| Compound | Space group | System | Functional | Remark | Result | lab value |
|---|---|---|---|---|---|---|
| CaRh2Si2 | I4/mmm | - | DFT (r2SCAN) | - | formation enthalpy -1.04 eV atom⁻¹ | - |
| Sr2HfTiO6 | C2/m | Sc substituting for Ti, 1 in 4 | DFT-PBEsol | - | substitutional energy 1.97 eV | - |
| YNiAl3 | Pnma | (010) surface, 8.0 Å film | MACE-MPA-0 (machine-learned potential) | - | surface energy 1.36 J m-2 | - |
| Co2Ni6SiGe3 | Pm | - | DFT (r2SCAN) | - | density of states N(E) averaged over approximately EF ± 0.4 eV 0.582 states/eV per atom | - |
| BiSTe | C2/m, monoclinic | (110) facet, 16.4 Å thick film | optPBE-vdW | - | electron work function 4.70 eV | - |
| MgZn5S5Se | Cm | neutral S interstitial, 36-atom cell, from the pure elements | DFT-PBEsol | - | E_form 1.84 eV | - |
| Al2CoTa | P4/mmm, tetragonal | (110) facet, 6.0 Å thick film | hybrid DFT (HSE06) | - | computed electronic band gap 0.00 eV | - |
| As3Nb5P3Ta | Imm2, orthorhombic | - | DFT (r2SCAN) | - | density of states N(E) averaged over approximately EF ± 0.4 eV 0.238 states/eV per atom | - |
| AlHf5Sn2 | C2/c, monoclinic | neutral tin monovacancy (VSn), 32 atoms per supercell, pure elements as reference | DFT-PBEsol | - | E_form 3.62 eV | - |
| Bi4O11V2 | P-1, triclinic | tungsten substitutional on vanadium (W(V)), 1 of 4 replaced | HISS | - | computed ε(lowest unoccupied) − ε(highest occupied) 3.099 eV; net magnetic moment of the simulation cell (spin only) 1 μB | - |
| AuNbV | Cmmm, orthorhombic | - | optB88-vdW | doubtful: it includes the strain energy of another functional's geometry | ΔE_mix vs. Fmmm Nb2Au and Fmmm V2Au 19.29 meV atom⁻¹ | - |
| CuLaRhZn | R3m, rhombohedral | - | DFT (r2SCAN) | - | density of states N(E) averaged over approximately EF ± 0.4 eV 0.467 states/eV per atom | - |
| FeGaV | I4mm, tetragonal | (110) facet, 6.0 Å thick film | DFT-PBEsol | - | density of states N(E) averaged over approximately EF ± 0.2 eV 1.077 states/eV per atom | - |
| CaInMg | P31m, trigonal | neutral calcium-on-magnesium antisite (CaMg), supercell size: 27 atoms | DFT (r2SCAN) | - | density of states N(E) averaged over approximately EF ± 0.4 eV 0.552 states/eV per atom | - |
| MoMn2Si | C2/m | - | DFT (r2SCAN) | - | bulk modulus K 277 GPa | - |
| AuGa4La2Rh3 | P-4m2, tetragonal | neutral interstitial hydrogen atom (H(i)), 30 atoms per supercell, pure elements as reference | PET-OMAD-S (machine-learned potential) | doubtful: it relaxed to a cell whose proportions differ from the given one's by over 8% | E_form -0.25 eV | - |
| Ga5In2Sb7 | P1, triclinic | neutral gallium-on-indium antisite (GaIn) (site 1 of 2), 28 atoms per supercell, pure elements as reference | PET-OMat-S (machine-learned potential) | - | E_form -0.08 eV | - |
| F6HfV | Fm-3m, cubic | chromium substitutional on vanadium (Cr(V)), 1 of 4 replaced | r2SCAN+rVV10 | - | substitutional energy 1.56 eV | - |
| Cu4Ni4Zn | I4/mmm, tetragonal | (001) facet, 7.1 Å thick film | vdW-DF3-opt1 | doubtful: it includes the strain energy of another functional's geometry | surface energy 2.21 J m-2 | - |
| Cl4Sr | P-1, triclinic | (100) facet, 5.1 Å thick film | PBEsol+D3(BJ) | doubtful: it includes the strain energy of another functional's geometry | surface energy 0.25 J m-2 | - |
| B2BaO6Pb | R-3, rhombohedral | selenium substitutional on oxygen (SeO), 1 of 24 replaced | vdW-DF-cx | doubtful | computed widest band gap in the vicinity of the Fermi level 2.509 eV | - |
| CaZn | P6_3/mmc, hexagonal | magnesium substitutional on zinc (MgZn) (site 2 of 2), 1 of 16 replaced | DFT (LDA) | - | density of states N(E) averaged over approximately EF ± 0.4 eV 0.778 states/eV per atom | - |
| antimony triselenide | C2/m, monoclinic | - | HSE06+D3 | - | cell length a 6.944 Å; b-axis lattice constant 4.008 Å; lattice parameter c 10.00 Å; mass per unit volume 5.894 g/cm³; mean nearest-neighbour distance 2.814 Å; mean bond length at the Sb site for 6-fold coordination 2.874 Å | Sb2Se3 (orthorhombic, Pnma): density 5.81 g/cm³ |
| Al3BN2P2 | P-4m2, tetragonal | - | DD-r2SCANH | - | computed widest band gap in the vicinity of the Fermi level 1.389 eV; computed ε(lowest unoccupied) − ε(highest occupied) 1.389 eV | - |
| Ge8Mo3V | Immm, orthorhombic | - | DFT-PBEsol | - | density of states N(E) averaged over approximately EF ± 0.4 eV 0.341 states/eV per atom; ΔE_mix vs. I4/mmm MoGe2 and I4/mmm VGe2 -0.658 meV atom⁻¹ | - |
| Ta5Ga2Si | Fmmm | - | BEEF-vdW | - | density of states N(E) averaged over approximately EF ± 0.4 eV 0.422 states/eV per atom | - |
| AgRh2Sn4 | R-3m, rhombohedral | - | r2SCAN+D3(BJ) | - | density of states N(E) averaged over approximately EF ± 0.2 eV 0.385 states/eV per atom | - |
| BaS4Sr3 | P4/mmm, tetragonal | (110) facet, 12.2 Å thick film | hybrid DFT (HSE06) | - | computed electronic band gap 3.30 eV | - |
| CoMn3Si4 | R3, rhombohedral | iridium substitutional on cobalt (IrCo), 1 of 4 replaced | DFT (r2SCAN) | - | cell length a 6.430 Å; lattice parameter c 7.839 Å; average distance from the dopant site to its 13 nearest neighbors 2.654 Å; volumetric strain based on volume per atom 1.702 % | - |
| TiCu2 | Fd-3m | Mn substituting for Cu, 1 in 16 | hybrid DFT (HSE06) | - | density of states N(E) averaged over approximately EF ± 0.4 eV 0.454 states/eV per atom; spin polarisation in the vicinity of the Fermi level -2.66 %; largest atomic spin magnetic moment 4.283 μB | - |
| Sc2Se2Te | Immm | Bi substituting for Te, 1 in 9 | DFT-PBEsol | - | substitutional energy 1.91 eV | - |
| GeIn2Te | I-42d, tetragonal | - | DFT (r2SCAN) | - | cell length a 6.402 Å; lattice parameter c 12.79 Å | - |